Simulation summary

| Compound | Symmetry | Method | Range-separation parameter of the model dielectric function [Å⁻¹] |
|---|---|---|---|
| ZnTe | P6422 | a fit to the RPA's screening (on r2SCAN's bands) | 1.21 |
| diamond cubic Si | Fd-3m | a fit to the RPA's screening (on r2SCAN's bands) | 1.23 |
| WMoTe2Se2 | P-6m2 | a fit to the RPA's screening (on r2SCAN's bands) | 1.33 |
| GaAlO3 | R-3 | a fit to the RPA's screening (on r2SCAN's bands) | 1.51 |
| orthorhombic Ba2SiO4 | - | a fit to the RPA's screening (on r2SCAN's bands) | 1.39 |
| La2ScAlO6 | P21/c | a fit to the RPA's screening (on r2SCAN's bands) | 1.46 |
| SrPb4Te5 | I4/m | a fit to the RPA's screening (on r2SCAN's bands) | 1.13 |
| RbK3Ta4O12 | P4/mmm | a fit to the RPA's screening (on r2SCAN's bands) | 1.39 |